Relaxed structures from a DFT study of a P vacancy near the interface of HfO2 on In-terminated InP(001)

They can include metastable forms and reference structures, such as a clean host or a free molecule. Learned potentials proposed many of the starting structures, and made any amorphous part.

A periodic cell (H2Hf40In48O91P39, charge -1), relaxed in r2SCAN:
220
Lattice="11.8136 0 0 0 11.8136 0 -0.8021 0.7051 27.9106" pbc="T T T"
H 9.425 10.496 0.026
O 1.337 1.615 0.225
In 9.128 5.594 0.187
In 11.693 8.821 0.243
In 5.274 9.269 0.259
In 8.697 0.151 0.619
In 11.512 3.099 0.754
In 2.721 0.118 1.153
P 7.168 4.489 1.516
P 1.303 4.837 1.645
P 9.994 7.536 1.611
P 4.018 7.553 1.65
P 4.341 1.879 1.831
P 6.907 10.54 1.81
P 1.043 10.337 2.003
P 9.991 1.659 2.151
In 5.651 6.058 3.021
In 2.682 3.318 3.171
In 11.511 6.136 3.165
In 8.449 9.013 3.167
In 5.594 0.199 3.392
In 8.425 3.193 3.396
In 2.662 8.911 3.385
In 11.483 0.114 3.496
P 1.294 1.682 4.638
P 4.188 4.698 4.658
P 10.023 4.693 4.696
P 7.045 7.496 4.664
P 1.093 7.521 4.784
P 9.931 10.405 4.782
P 4.076 10.516 4.812
P 7.025 1.675 4.881
In 0.073 3.478 6.052
In 2.283 5.681 6.13
In 8.565 6.106 6.236
In 5.522 8.918 6.212
In 8.605 0.208 6.273
In 2.629 0.254 6.278
In 5.491 3.192 6.259
In 11.453 8.985 6.281
P 10.215 1.802 7.563
P 3.909 7.382 7.594
P 7.038 4.638 7.704
P 1.118 10.543 7.691
P 7.063 10.461 7.667
P 3.9 1.894 7.787
P 10.158 7.385 7.787
In 5.519 0.249 9.022
In 8.601 3.119 9.067
In 2.586 8.985 9.113
In 11.477 0.237 9.178
In 2.209 3.585 9.191
In 0.002 5.774 9.223
In 5.493 6.104 9.159
In 8.606 8.96 9.158
P 7.073 1.619 10.518
P 4.095 10.549 10.497
P 10.006 4.587 10.608
P 7.049 7.547 10.617
P 1.121 1.754 10.654
P 3.985 4.7 10.706
P 1.114 7.587 10.687
P 10.067 10.447 10.658
In 5.517 3.086 11.917
In 5.57 9.109 11.987
In 8.51 11.908 12.017
In 2.66 12.052 11.972
In 8.538 6.032 12.08
In -0.321 3.235 12.164
In 2.523 6.186 12.269
In 11.449 8.937 12.288
P 9.948 1.664 13.445
P 6.962 4.521 13.421
P 1.303 10.559 13.497
P 4.147 1.649 13.562
P 4.114 7.758 13.569
P 7.025 10.493 13.56
P 9.962 7.34 13.718
P 0.93 4.781 13.789
In 2.821 3.439 14.732
In 11.35 11.874 14.694
In 8.282 2.913 14.841
In 5.614 6.142 14.781
In 8.394 8.889 14.988
In 5.759 12.119 15.043
In 2.954 9.424 15.093
O 10.173 10.192 15.175
O 3.985 5.077 15.591
In 11.029 6 15.754
O 7.202 1.496 15.937
O 9.487 4.318 15.875
O 7.091 7.169 15.885
O 4.475 10.652 16.029
H 2.143 8.977 16.544
O -0.386 7.94 16.718
O 2.517 3.084 16.795
O -0.19 11.821 16.761
Hf 10.709 9.858 17.048
O 0.965 5.651 17.137
O 8.616 9.046 17.155
Hf 3.137 5.117 17.427
O 5.062 1.167 17.628
O 6.999 3.628 17.692
Hf 8.932 4.092 17.776
O 3.004 7.123 17.846
O 6.823 11.246 17.791
O 9.114 2.049 17.906
O 10.269 5.76 17.907
Hf 7.195 7.406 17.865
O -0.029 2.816 17.961
Hf 4.841 10.874 17.961
Hf 7.106 1.525 18.148
Hf 3.387 2.024 18.242
Hf 0.983 7.554 18.221
O 5.829 8.812 18.27
O 0.581 9.546 18.35
O 9.754 11.129 18.323
Hf 10.929 1.077 18.379
O 4.4 3.86 18.351
O 5.472 6.316 18.36
O 2.926 11.79 18.421
Hf 0.08 4.552 18.793
O 7.851 5.608 18.928
Hf 8.107 10.181 19.03
O 2.053 4.849 19.209
Hf 5.99 4.569 19.442
Hf 4.254 7.673 19.42
O 8.513 7.984 19.398
O 3.988 9.782 19.535
O 9.933 4.153 19.596
O 0.454 11.901 19.617
Hf 1.871 10.441 19.675
O 6.308 2.594 19.846
O -0.204 6.856 19.873
O 2.149 8.186 19.948
O 7.729 12.275 19.901
Hf 9.529 6.331 19.998
O 3.089 2.478 20.16
O 10.399 1.494 20.512
O 4.158 5.621 20.51
O 6.802 9.817 20.631
O 9.5 10.133 20.614
O 5.009 12.113 20.669
O 0.319 4.062 20.783
Hf 2.323 4.303 21.167
O 0.548 9.895 21.346
Hf 10.958 11.475 21.256
Hf 6.774 1.409 21.408
O 4.853 8.005 21.383
Hf 4.977 10.222 21.436
Hf 10.249 3.292 21.467
O 6.504 5.004 21.479
O 2.836 11.09 21.494
O 9.315 5.231 21.722
Hf 0.997 7.793 21.717
Hf 3.392 1.26 21.768
O 8.248 2.748 22.043
Hf 8.212 9.902 22.13
O 1.986 2.679 22.319
Hf 5.021 6.135 22.333
O 1.831 5.979 22.364
O 5.019 2.103 22.532
O 8.208 7.983 22.513
O 6.722 11.411 22.608
O 0.438 12.266 22.617
O 9.679 11.216 22.845
O -0.463 7.718 22.94
O 2.303 8.754 22.983
O 3.933 4.529 23.076
O -0.595 3.379 23.233
Hf 7.877 4.627 23.156
Hf 1.633 10.686 23.265
O 4.629 10.189 23.422
O 2.738 0.746 23.753
Hf 0.765 2.068 23.912
O 6.528 6.063 23.855
O 4.035 6.8 24.131
O 6.581 3.275 24.34
O 9.1 5.959 24.313
O 8.043 9.854 24.278
O -0.052 10.024 24.307
Hf 4.632 3.004 24.416
Hf 2.228 5.668 24.413
Hf 8.05 7.754 24.496
O 8.991 3.454 24.567
Hf 6.253 10.9 24.617
O 2.192 3.588 24.686
O 10.845 0.913 24.751
O 0.187 5.9 24.81
O 5.998 8.467 24.775
Hf 3.74 8.804 24.792
Hf 9.886 10.807 24.819
O 5.223 0.906 24.93
Hf -0.106 8.043 24.91
O 2.462 10.366 25.124
Hf 10.429 4.684 25.207
O 7.971 12.061 25.238
O 1.968 7.602 25.287
O 9.805 8.578 25.393
Hf 7.859 2.166 25.613
Hf 5.499 6.549 25.716
Hf 3.404 12.088 25.779
O 1.437 1.221 25.912
O -0.063 3.236 25.858
O 4.984 4.613 25.957
O 4.844 10.437 26.106
O 3.724 2.381 26.387
O 7.352 6.869 26.387
Hf -0.607 1.204 26.646
Hf 1.858 3.267 26.679
O 2.25 5.227 26.678
O 4.183 7.775 26.653
O 10.666 11.081 26.769
O 9.437 2.064 26.961
O 9.794 5.057 27.14
O 0.208 8.2 27.066
O 6.746 2.256 27.29
In 1.999 7.157 27.527
O 3.124 11.578 27.742
In 5.136 3.472 27.816

A periodic cell (H2Hf40In48O91P39, net moment 1 μB), relaxed in r2SCAN:
220
Lattice="11.8136 0 0 0 11.8136 0 -0.8021 0.7051 27.9106" pbc="T T T"
O 1.348 1.565 0.241
In 9.171 5.587 0.168
In 5.26 9.221 0.228
In 11.683 8.822 0.263
H 9.611 10.461 0.25
In 8.759 0.145 0.616
In 11.524 3.079 0.713
In 2.732 0.086 1.167
P 7.184 4.495 1.498
P 1.317 4.803 1.641
P 4.003 7.528 1.66
P 10.067 7.464 1.676
P 6.929 10.507 1.744
P 4.312 1.888 1.853
P 1.074 10.292 2.063
P 10.029 1.668 2.164
In 5.653 6.044 2.995
In 8.478 8.986 3.107
In 2.669 3.348 3.22
In 11.607 6.064 3.236
In 5.599 0.169 3.317
In 8.411 3.18 3.346
In 2.651 8.809 3.449
In 11.508 0.1 3.486
P 7.043 7.504 4.621
P 1.266 1.721 4.737
P 4.232 4.693 4.681
P 9.986 4.685 4.729
P 9.964 10.36 4.747
P 7.059 1.616 4.817
P 4.076 10.503 4.764
P 1.195 7.343 4.956
In 11.266 2.937 6.016
In 5.552 3.131 6.199
In 8.486 6.115 6.238
In 11.489 8.948 6.249
In 5.589 8.985 6.166
In 8.535 11.887 6.219
In 2.649 0.193 6.28
In 2.716 5.808 6.467
P 9.987 1.591 7.713
P 4.006 1.796 7.71
P 7.004 4.627 7.702
P 10.037 7.48 7.728
P 4.111 7.579 7.713
P 1.113 10.522 7.685
P 7.053 10.451 7.688
In 2.398 3.647 8.787
In 5.539 12.034 9.047
In 8.496 3.136 9.137
In -0.233 5.89 9.097
In 5.565 6.133 9.232
In 2.582 9.033 9.167
In 8.586 9.009 9.196
In 11.537 12.013 9.241
P 1.198 1.907 10.464
P 4.086 10.584 10.535
P 7.032 1.608 10.573
P 9.978 4.587 10.601
P 3.94 4.703 10.615
P 1.072 7.547 10.616
P 7.087 7.579 10.678
P 10.072 10.459 10.693
In 2.633 0.348 11.912
In 5.453 3.11 11.91
In 5.557 9.129 12.017
In -0.268 3.248 12.092
In 8.548 6.034 12.124
In 8.518 11.927 12.061
In 2.491 6.166 12.216
In -0.352 8.927 12.287
P 9.984 1.705 13.421
P 6.928 4.529 13.409
P 1.3 10.616 13.426
P 4.077 7.748 13.533
P 4.113 1.677 13.569
P 7.017 10.512 13.58
P 9.975 7.349 13.738
P 0.918 4.79 13.762
In 2.798 3.466 14.742
In 11.345 11.884 14.687
In 8.282 2.929 14.822
In 5.592 6.163 14.779
In 8.389 8.901 14.995
In 2.936 9.454 15.04
In 5.739 12.146 15.053
O 10.18 10.197 15.168
O 3.969 5.097 15.596
In 11.015 6.009 15.773
O 7.206 1.514 15.921
O 9.466 4.334 15.874
O 7.073 7.185 15.877
O 4.456 10.655 16.012
H 2.079 8.981 16.454
O -0.408 7.944 16.737
O 2.505 3.102 16.802
O -0.193 11.837 16.753
Hf 10.712 9.87 17.046
O 0.954 5.658 17.135
O 8.608 9.054 17.152
Hf 3.131 5.136 17.435
O 5.054 1.174 17.6
O 6.99 3.635 17.695
Hf 8.922 4.096 17.78
O 2.991 7.148 17.839
O 6.811 11.253 17.784
O 9.104 2.054 17.906
O 10.259 5.761 17.915
Hf 7.183 7.412 17.863
Hf 4.829 10.875 17.946
O -0.044 2.829 17.962
Hf 7.096 1.533 18.143
Hf 3.384 2.035 18.238
Hf 0.97 7.558 18.232
O 5.818 8.819 18.265
O 0.595 9.556 18.336
O 9.748 11.137 18.314
Hf 10.922 1.087 18.377
O 4.39 3.87 18.353
O 5.456 6.321 18.361
O 2.925 11.799 18.422
Hf 0.069 4.56 18.801
O 7.839 5.615 18.933
Hf 8.101 10.191 19.024
O 2.04 4.881 19.216
Hf 5.981 4.574 19.447
Hf 4.243 7.683 19.419
O 8.499 7.991 19.396
O 3.983 9.791 19.532
O 9.922 4.159 19.606
O 0.445 11.905 19.613
Hf 1.868 10.449 19.676
O 6.297 2.598 19.844
O -0.219 6.865 19.883
O 7.723 12.283 19.892
Hf 9.513 6.339 20.008
O 2.142 8.192 19.955
O 3.077 2.486 20.157
O 10.397 1.505 20.517
O 4.155 5.618 20.519
O 6.799 9.827 20.63
O 9.499 10.147 20.608
O 5.007 12.122 20.675
O 0.315 4.064 20.79
Hf 2.321 4.314 21.168
O 0.545 9.903 21.35
Hf 10.957 11.485 21.257
Hf 6.773 1.413 21.405
O 4.85 8.008 21.381
Hf 4.973 10.229 21.43
Hf 10.249 3.302 21.476
O 6.5 5.007 21.489
O 2.835 11.099 21.494
O 9.309 5.232 21.733
Hf 0.991 7.798 21.722
Hf 3.392 1.27 21.765
O 8.246 2.752 22.05
Hf 8.214 9.905 22.124
O 1.987 2.693 22.328
Hf 5.02 6.143 22.338
O 1.833 5.986 22.37
O 5.017 2.115 22.534
O 8.216 7.982 22.505
O 6.731 11.422 22.613
O 0.441 12.278 22.618
O 9.681 11.218 22.847
O -0.465 7.72 22.951
O 2.301 8.758 22.988
O 3.93 4.541 23.095
Hf 7.868 4.621 23.165
O -0.597 3.406 23.266
Hf 1.633 10.692 23.262
O 4.631 10.191 23.416
O 2.746 0.756 23.754
Hf 0.774 2.07 23.915
O 6.529 6.069 23.865
O 4.041 6.809 24.144
O 9.098 5.952 24.316
O 8.051 9.853 24.268
O -0.049 10.025 24.305
Hf 4.627 3.006 24.416
O 6.573 3.277 24.353
Hf 2.237 5.67 24.417
Hf 8.057 7.753 24.488
O 8.98 3.439 24.583
Hf 6.259 10.893 24.614
O 2.189 3.59 24.703
O 10.842 0.918 24.75
O 0.199 5.905 24.811
O 6.006 8.477 24.776
Hf 3.742 8.815 24.785
Hf 9.891 10.8 24.816
O 5.234 0.909 24.935
Hf -0.101 8.046 24.918
O 2.461 10.374 25.12
Hf 10.447 4.669 25.165
O 1.976 7.607 25.299
O 7.97 12.035 25.292
O 9.807 8.578 25.396
Hf 7.844 2.153 25.622
Hf 5.507 6.561 25.724
Hf 3.411 12.089 25.778
O 1.439 1.227 25.901
O -0.07 3.242 25.907
O 4.986 4.627 25.972
O 4.839 10.439 26.093
O 3.729 2.381 26.402
O 7.359 6.886 26.399
Hf -0.598 1.188 26.643
Hf 1.86 3.265 26.695
O 2.25 5.225 26.695
O 4.197 7.805 26.67
O 10.698 11.064 26.766
O 9.426 2.019 26.986
O 9.808 5.038 27.122
O 0.205 8.203 27.081
O 6.757 2.252 27.315
In 2 7.162 27.519
O 3.124 11.561 27.741
In 5.136 3.468 27.816

A periodic cell (H2Hf40In48O91P39, charge +1), relaxed in r2SCAN:
220
Lattice="11.8136 0 0 0 11.8136 0 -0.8021 0.7051 27.9106" pbc="T T T"
O 1.351 1.573 0.241
In 9.151 5.591 0.157
In 11.661 8.811 0.23
In 5.257 9.219 0.208
H 9.592 10.464 0.249
In 8.746 0.149 0.617
In 11.476 3.046 0.657
In 2.735 0.108 1.146
P 7.167 4.493 1.509
P 1.284 4.783 1.598
P 3.999 7.533 1.657
P 10.04 7.474 1.657
P 6.912 10.512 1.744
P 4.316 1.897 1.868
P 1.048 10.325 2.007
P 10.003 1.671 2.177
In 5.661 6.063 2.98
In 8.459 8.992 3.098
In 2.61 3.329 3.178
In 11.564 6.027 3.168
In 5.594 0.175 3.322
In 8.389 3.181 3.359
In 2.652 8.9 3.366
In 11.487 0.092 3.469
P 7.048 7.498 4.633
P 1.264 1.694 4.719
P 4.21 4.652 4.657
P 9.99 4.676 4.729
P 9.933 10.372 4.747
P 7.022 1.635 4.845
P 1.098 7.468 4.82
P 4.077 10.51 4.78
In 11.259 2.895 5.979
In 2.895 6.259 6.069
In 8.51 6.112 6.243
In 5.629 9.018 6.166
In 8.519 11.905 6.224
In 2.644 0.203 6.289
In 5.531 3.14 6.259
In 11.443 8.991 6.276
P 10.002 1.582 7.715
P 7.028 4.619 7.707
P 10.101 7.421 7.746
P 1.115 10.522 7.692
P 7.07 10.451 7.716
P 3.951 1.827 7.752
P 4.146 7.605 7.756
In 2.29 3.507 9.011
In 5.532 0.233 9.064
In -0.076 5.837 9.076
In 8.526 3.127 9.152
In 5.567 6.063 9.249
In 2.562 9.045 9.198
In 8.607 8.954 9.2
In 11.512 11.972 9.258
P 4.106 10.565 10.544
P 7.05 1.601 10.575
P 1.149 1.79 10.589
P 10.055 4.585 10.56
P 3.944 4.665 10.649
P 1.1 7.528 10.636
P 7.083 7.541 10.668
P 10.064 10.418 10.704
In 5.478 3.086 11.94
In 5.575 9.101 12.028
In 2.66 12.093 11.983
In -0.288 3.236 12.146
In 8.587 6.013 12.097
In 8.517 11.901 12.07
In 2.516 6.152 12.251
In -0.352 8.897 12.306
P 9.972 1.68 13.436
P 6.966 4.519 13.399
P 1.303 10.558 13.462
P 4.131 1.657 13.589
P 4.1 7.729 13.552
P 7.019 10.494 13.587
P 9.977 7.327 13.738
P 0.93 4.781 13.777
In 11.351 11.866 14.689
In 8.29 2.92 14.842
In 2.808 3.449 14.752
In 5.619 6.136 14.788
In 8.395 8.885 15.001
In 2.951 9.416 15.075
In 5.75 12.127 15.078
O 10.179 10.183 15.165
O 3.985 5.08 15.593
In 11.016 6.006 15.787
O 7.213 1.504 15.928
O 9.475 4.33 15.878
O 7.089 7.173 15.881
O 4.462 10.639 16.02
H 2.095 8.961 16.492
O -0.402 7.943 16.73
O 2.505 3.097 16.806
O -0.194 11.831 16.751
Hf 10.71 9.866 17.049
O 0.957 5.658 17.134
O 8.612 9.049 17.154
Hf 3.137 5.131 17.435
O 5.057 1.17 17.595
O 6.994 3.636 17.691
Hf 8.926 4.096 17.785
O 2.997 7.14 17.842
O 6.814 11.252 17.784
O 9.105 2.054 17.907
O 10.26 5.765 17.917
Hf 7.188 7.409 17.869
O -0.051 2.833 17.956
Hf 4.833 10.872 17.955
Hf 7.099 1.533 18.147
Hf 3.39 2.031 18.239
Hf 0.976 7.56 18.229
O 5.821 8.817 18.269
O 0.589 9.555 18.338
O 9.75 11.137 18.316
Hf 10.922 1.088 18.375
O 4.395 3.867 18.352
O 5.461 6.32 18.359
O 2.928 11.797 18.421
Hf 0.072 4.56 18.801
O 7.843 5.614 18.938
Hf 8.103 10.191 19.025
O 2.044 4.873 19.211
Hf 5.984 4.575 19.446
Hf 4.247 7.681 19.42
O 8.5 7.992 19.4
O 3.984 9.79 19.536
O 9.925 4.163 19.61
O 0.446 11.909 19.612
Hf 1.867 10.453 19.673
O 6.299 2.599 19.842
O -0.213 6.866 19.883
O 7.726 12.283 19.895
Hf 9.518 6.342 20.011
O 2.143 8.195 19.95
O 3.081 2.488 20.158
O 10.397 1.51 20.515
O 4.156 5.62 20.517
O 6.798 9.831 20.631
O 9.498 10.145 20.61
O 5.008 12.125 20.672
O 0.317 4.065 20.79
Hf 2.323 4.314 21.163
O 0.544 9.908 21.349
Hf 10.953 11.489 21.252
Hf 6.776 1.416 21.405
O 4.85 8.011 21.383
Hf 4.971 10.232 21.427
Hf 10.249 3.306 21.476
O 6.5 5.01 21.491
O 2.832 11.107 21.491
O 9.311 5.236 21.737
Hf 0.988 7.803 21.712
Hf 3.395 1.273 21.764
O 8.245 2.758 22.048
Hf 8.211 9.911 22.123
O 1.988 2.695 22.326
Hf 5.019 6.147 22.335
O 1.834 5.992 22.362
O 5.02 2.121 22.535
O 8.209 7.989 22.508
O 6.731 11.429 22.615
O 0.435 12.284 22.616
O 9.675 11.23 22.843
O -0.469 7.725 22.942
O 2.303 8.766 22.98
O 3.928 4.545 23.098
Hf 7.865 4.627 23.16
O -0.594 3.42 23.27
Hf 1.629 10.698 23.255
O 4.626 10.209 23.414
O 2.741 0.761 23.753
Hf 0.774 2.074 23.907
O 6.523 6.073 23.867
O 4.036 6.814 24.141
O 9.09 5.961 24.317
O 8.046 9.863 24.272
O -0.056 10.033 24.3
Hf 4.631 3.01 24.413
O 6.575 3.28 24.363
Hf 2.232 5.676 24.4
Hf 8.049 7.762 24.488
O 8.983 3.442 24.573
Hf 6.257 10.907 24.611
O 10.832 0.932 24.75
O 2.175 3.599 24.7
O 0.198 5.913 24.803
O 5.996 8.486 24.77
Hf 3.739 8.825 24.766
Hf 9.885 10.809 24.808
O 5.224 0.92 24.936
Hf -0.108 8.052 24.904
Hf 10.446 4.679 25.147
O 2.456 10.379 25.117
O 1.97 7.616 25.283
O 7.968 12.052 25.297
O 9.804 8.585 25.401
Hf 7.855 2.169 25.627
Hf 5.495 6.568 25.717
Hf 3.405 12.096 25.77
O 1.432 1.237 25.896
O -0.084 3.26 25.925
O 4.989 4.634 25.98
O 4.836 10.45 26.087
O 3.72 2.39 26.408
O 7.341 6.904 26.401
Hf -0.591 1.186 26.637
Hf 1.851 3.285 26.687
O 2.257 5.239 26.694
O 4.183 7.821 26.67
O 10.685 11.07 26.76
O 9.442 2.044 27.009
O 9.775 5.046 27.107
O 0.207 8.201 27.075
O 6.762 2.266 27.322
In 2.016 7.183 27.488
O 3.122 11.564 27.739
In 5.125 3.467 27.807

A periodic cell (H2Hf40In48O91P39, charge +1), relaxed in r2SCAN:
220
Lattice="11.8136 0 0 0 11.8136 0 -0.8021 0.7051 27.9106" pbc="T T T"
In 9.099 5.616 0.179
In 5.243 9.189 0.186
O 1.426 1.431 0.263
In 11.653 8.834 0.266
In 11.547 3.094 0.533
H 9.758 10.458 0.471
In 8.811 0.152 0.63
In 2.768 0.036 1.199
P 7.135 4.497 1.515
P 1.331 4.775 1.593
P 10.063 7.448 1.683
P 3.999 7.516 1.661
P 6.946 10.484 1.679
P 4.349 1.859 1.86
P 10.095 1.729 2.117
P 1.097 10.237 2.074
In 5.613 6.033 3.025
In 8.475 8.974 3.073
In 2.682 3.326 3.176
In 11.618 6.031 3.192
In 5.643 0.133 3.287
In 8.43 3.18 3.301
In 11.516 0.085 3.407
In 2.667 8.772 3.46
P 7.049 7.492 4.61
P 1.301 1.668 4.677
P 4.162 4.682 4.727
P 10.003 4.672 4.713
P 9.964 10.369 4.702
P 4.108 10.475 4.748
P 7.09 1.607 4.782
P 1.186 7.305 4.949
In 11.255 2.84 5.882
In 2.681 0.174 6.244
In 5.573 3.117 6.151
In 8.476 6.078 6.205
In 5.584 8.943 6.157
In 11.522 8.982 6.181
In 8.546 11.877 6.194
In 2.603 5.755 6.524
P 10.019 1.583 7.681
P 4.077 1.746 7.676
P 7.004 4.616 7.684
P 4.093 7.523 7.698
P 9.982 7.571 7.651
P 7.047 10.447 7.661
P 1.133 10.523 7.66
In 2.532 3.536 8.788
In 8.515 3.127 9.081
In 2.636 9.062 9.12
In 5.588 12.028 9.052
In 5.582 6.128 9.228
In 8.557 9.066 9.198
In -0.26 12.003 9.221
In 11.296 6.334 9.38
P 1.221 1.901 10.438
P 4.124 10.582 10.532
P 7.08 1.616 10.566
P 10.012 4.566 10.582
P 3.985 4.683 10.62
P 1.162 7.637 10.687
P 7.112 7.572 10.67
P 10.098 10.461 10.696
In 2.672 0.356 11.899
In 5.502 3.104 11.919
In 5.586 9.121 12.023
In -0.203 3.25 12.095
In 8.562 6.03 12.137
In 8.548 11.933 12.069
In 2.536 6.127 12.233
In -0.338 8.982 12.36
P 10.013 1.726 13.409
P 6.958 4.528 13.421
P 1.332 10.659 13.44
P 4.102 7.742 13.529
P 4.149 1.673 13.563
P 7.041 10.515 13.579
P 9.996 7.347 13.743
P 0.948 4.79 13.765
In 2.829 3.456 14.739
In 11.362 11.911 14.701
In 8.315 2.932 14.839
In 5.607 6.159 14.795
In 8.405 8.903 15.003
In 2.956 9.45 15.037
In 5.76 12.14 15.068
O 10.21 10.2 15.153
O 3.979 5.096 15.597
In 10.996 6.016 15.807
O 7.229 1.516 15.917
O 9.478 4.344 15.897
O 7.091 7.179 15.884
O 4.467 10.65 16.006
H 2.066 8.959 16.42
O -0.418 7.944 16.745
O 2.5 3.098 16.79
O -0.188 11.852 16.758
Hf 10.722 9.88 17.046
O 0.933 5.654 17.14
O 8.619 9.063 17.148
Hf 3.111 5.127 17.431
O 5.057 1.176 17.582
O 6.985 3.64 17.695
Hf 8.913 4.102 17.805
O 2.984 7.141 17.833
O 6.814 11.257 17.773
O 9.103 2.062 17.91
O 10.243 5.771 17.945
Hf 7.179 7.408 17.874
Hf 4.833 10.873 17.945
O -0.042 2.841 17.973
Hf 7.097 1.537 18.143
Hf 3.384 2.03 18.227
Hf 0.966 7.554 18.239
O 4.379 3.875 18.349
O 5.814 8.821 18.25
O 0.605 9.554 18.32
O 9.756 11.143 18.314
Hf 10.922 1.101 18.385
O 5.457 6.325 18.38
O 2.93 11.796 18.411
Hf 0.055 4.565 18.826
O 7.828 5.61 18.962
Hf 8.104 10.194 19.013
O 2.028 4.893 19.223
Hf 4.235 7.685 19.418
O 8.493 7.991 19.391
Hf 5.965 4.573 19.463
O 3.982 9.786 19.524
O 9.914 4.156 19.631
O 0.445 11.903 19.605
Hf 1.868 10.448 19.669
O 6.298 2.597 19.843
O -0.225 6.867 19.898
O 7.729 12.281 19.887
Hf 9.5 6.343 20.031
O 2.139 8.188 19.951
O 3.073 2.483 20.144
O 10.402 1.513 20.525
O 4.145 5.591 20.536
O 6.797 9.821 20.614
O 9.499 10.129 20.597
O 5.01 12.119 20.653
O 0.309 4.062 20.813
Hf 2.321 4.319 21.173
Hf 10.945 11.474 21.237
O 0.542 9.895 21.335
Hf 6.779 1.409 21.403
O 4.842 7.999 21.377
Hf 4.973 10.229 21.421
Hf 10.248 3.304 21.506
O 6.483 5.003 21.508
O 2.835 11.098 21.477
Hf 3.403 1.267 21.746
Hf 0.973 7.79 21.718
O 9.307 5.225 21.756
O 8.245 2.748 22.057
Hf 8.209 9.895 22.108
O 2.002 2.688 22.319
O 1.83 5.987 22.369
Hf 4.997 6.141 22.353
O 5.024 2.115 22.521
O 8.206 7.973 22.494
O 6.717 11.41 22.596
O 0.44 12.263 22.587
O 9.668 11.232 22.83
O -0.475 7.724 22.952
O 2.292 8.751 22.984
O 3.909 4.53 23.139
Hf 7.849 4.623 23.172
Hf 1.633 10.68 23.241
O -0.604 3.409 23.33
O 4.602 10.206 23.401
O 2.744 0.751 23.733
Hf 0.783 2.027 23.866
O 6.506 6.072 23.874
O 4.02 6.813 24.155
O 8.045 9.855 24.242
O 6.574 3.267 24.342
O 9.064 5.964 24.322
O -0.062 10.041 24.284
Hf 4.649 3.006 24.411
Hf 2.196 5.682 24.435
Hf 8.035 7.765 24.486
O 8.962 3.44 24.603
Hf 6.247 10.877 24.597
O 2.012 3.624 24.716
O 5.987 8.502 24.749
O 10.833 0.955 24.752
O 0.169 5.933 24.825
Hf 3.722 8.825 24.777
Hf 9.877 10.813 24.8
O 5.233 0.911 24.927
Hf -0.116 8.071 24.924
O 2.439 10.387 25.111
Hf 10.413 4.697 25.163
O 1.958 7.623 25.312
O 7.957 12.012 25.3
O 9.789 8.6 25.388
Hf 7.83 2.133 25.625
Hf 5.481 6.567 25.726
O 1.389 1.297 25.827
Hf 3.407 12.1 25.754
O 5.015 4.624 25.987
O 4.818 10.451 26.065
O -0.204 3.386 26.242
O 3.702 2.395 26.358
O 7.318 6.945 26.402
Hf -0.595 1.173 26.654
Hf 1.833 3.279 26.707
O 2.289 5.237 26.682
O 4.192 7.844 26.674
O 10.701 11.058 26.746
O 9.391 1.947 26.994
O 9.693 5.101 27.102
O 0.177 8.209 27.086
O 6.75 2.244 27.317
In 1.961 7.156 27.533
O 3.116 11.556 27.708
In 5.129 3.454 27.812
